According to r2SCAN+D3(BJ)-ATM, copper(I) nitride (Cu$_{3}$N) [Pm$\bar{3}$m] ((110) biaxial strain, ε = -1.6%) (remark: doubtful: the gap is so narrow that the bands may be crossed or inverted) has a calculated smallest direct gap of 0.519 eV. As measured, Cu3N (Pm-3m) has a smallest direct gap of 1.77 eV (direct Tauc gap, N-rich film sputtered in N2+Ar at 3.5 Pa, surface oxidised, transmission).
According to vdW-DF3-opt2, Y$_{4}$SnBiS$_{2}$ [P2/m] has a formation energy of -1.49 eV/atom.
According to r2SCAN0, GaBAs$_{2}$ [R3m] has a calculated smallest direct gap of 1.834 eV.
At the r2SCAN+D4 level, Na$_{5}$PO$_{4}$Te [P4/nmm] (remark: doubtful) shows a hole mass (harmonic mean over directions) of 1.688 m_e.
At the DFT-PBEsol level, indium monoselenide (InSe) [I4/mmm] (-3% (110) biaxial strain, out-of-plane dimension fixed) shows a density of states within about 0.2 eV of the Fermi level of 0.139 states/eV per atom, an energy relative to the unstrained cell of 24.32 meV/atom and a mean in-plane stress, positive in tension of -5.854 GPa.
At the MACE-MPA-0 (machine-learned potential) level, CaZnGe2O6 [R-3] shows a formation energy of -2.05 eV/atom.
According to DFT (r2SCAN), WAu$_{3}$ [Pmmn] has an elastic Debye temperature of 210.3 K.
According to DFT (r2SCAN), Pb$_{3}$HgTe$_{4}$ [P4/mmm] (under 2 GPa pressure) has a volume of 32.0 Å³/atom.
According to DFT (r2SCAN), AgMnTe$_{2}$ [Cm] has a volume of 27.1 Å³/atom.
According to HSE06+D3, GeBr4 [C2/c] has an electron effective mass of 0.97 m_e.
According to MACE-MPA-0+D3(BJ) (machine-learned potential), InAlO3 [R3c] (-1% biaxial strain in the (10-10) plane) has a volume of 10.2 Å³/atom.
According to DFT-PBEsol, Cu$_{3}$TaS$_{3}$Te [R3m] has a formation energy of -0.54 eV/atom.
At the DFT-PBEsol level, Ni$_{2}$PSb$_{2}$Cl [P2$_{1}$] shows a density of states within about 0.4 eV of the Fermi level of 0.385 states/eV per atom.
At the DFT (r2SCAN) level, HfV$_{2}$Ta$_{6}$C$_{6}$ [Immm] shows a longest distance from Hf to its first shell of neighbours of 2.210 Å.
According to HSE06+BSE, GaSCl [P21/m] has a binding energy of the lowest direct exciton of 0.993 eV, an energy of the lowest bright exciton of 3.592 eV and a refractive index at 589 nm with excitons of 2.097.
According to DFT-PBEsol, VMo$_{8}$ [I4/mmm] has an elastic constant C33 of 489.4 GPa, an elastic constant C44 of 103.1 GPa, a Poisson's ratio (Hill average) of 0.302, a longitudinal speed of sound in a polycrystal of 6.607 km/s, a transverse speed of sound in a polycrystal of 3.517 km/s and an elastic Debye temperature of 473.8 K.
According to SevenNet-0 (machine-learned potential), InTlCl$_{6}$ [R$\bar{3}$] has an elastic constant C44 of 15.91 GPa, a Poisson's ratio (Hill average) of 0.155, a longitudinal speed of sound in a polycrystal of 2.730 km/s, a transverse speed of sound in a polycrystal of 1.745 km/s and an elastic Debye temperature of 186.5 K.
According to DFT (r2SCAN), Li4MnVAs3O12 [P1] has a volume of 12.1 Å³/atom.
According to DFT (r2SCAN), CrZn [P4/nmm] (at the lattice parameters of CrAl) has a mean distance to the nearest neighbour of 2.461 Å and a mean distance from the Zn site to its 14 nearest neighbours of 2.767 Å.
According to DFT-PBEsol, Ti3ZrBi2P2 [P-6m2] (P3m1 order with 23% unlike pairs) (remark: doubtful: a label or description may not fit the structure that was computed) has a formation energy of -0.90 eV/atom.
According to SevenNet-0 (machine-learned potential), BaMnO$_{2}$ [P3$_{1}$21] has a bulk modulus of 66 GPa.
At the PET-OMat-S (machine-learned potential) level, CrMnIrNi [Pmmm] (remark: not the ground state; without LO-TO splitting) shows a highest zone-center phonon of 238 cm-1.
At the DFT (r2SCAN) level, Tl$_{2}$PbGe$_{2}$Te$_{4}$ [C2/m] shows a density of 7.224 g/cm³, a mean distance to the nearest neighbour of 2.953 Å, a lattice constant a of 17.68 Å, a lattice constant b of 4.223 Å, a lattice constant c of 8.953 Å and a β of the conventional cell of 119.0 °.
At the DFT-PBEsol level, PdNi7Si8 [Cm] shows a density of states within about 0.4 eV of the Fermi level of 0.282 states/eV per atom.
At the HISS level, Ba$_{3}$Ga$_{2}$Ge$_{2}$ [Immm] shows a bulk modulus of 38 GPa.
At the DFT (r2SCAN) level, Y$_{9}$In$_{3}$O$_{2}$ [P$\bar{3}$m1] (+3.6% shear, axes [11$\bar{2}$0] and [1$\bar{1}$00]) shows a density of states within about 0.4 eV of the Fermi level of 0.791 states/eV per atom, an energy relative to the unstrained cell of 3.980 meV/atom and a shear stress of 1.502 GPa.
According to DFT-PBEsol, CaCuFeGe2 [I-4m2] (-1.2% biaxial strain in the (001) plane) (remark: not the ground state) has a lattice constant a of 4.007 Å, a lattice constant c of 10.37 Å, a density of 6.080 g/cm³, a mean distance to the nearest neighbour of 2.534 Å, a shortest distance from Ca to its first shell of neighbours of 3.113 Å and a longest distance from Ca to its first shell of neighbours of 3.276 Å.
According to hybrid DFT (HSE06), Nb$_{4}$GaC$_{2}$ [R$\bar{3}$m] (remark: doubtful: it includes the strain energy of another functional's geometry) has a formation energy of -0.63 eV/atom.
According to PBE0, Cs2KRbTe6 [Cm] has a calculated smallest direct gap of 2.016 eV.
According to DFT (r2SCAN), AuCd$_{2}$InSe$_{4}$ [Cm] has a mean distance from the Au site to its 4 nearest neighbours of 2.700 Å.
According to PET-OMAD-S (machine-learned potential), Sc$_{3}$Y$_{2}$Al$_{2}$N$_{7}$ [R3m] has a formation energy of -1.70 eV/atom.
According to LAK, Ta$_{5}$AgIn$_{4}$ [P4/mmm] (under 4 GPa pressure) has a density of states within about 0.2 eV of the Fermi level of 0.498 states/eV per atom.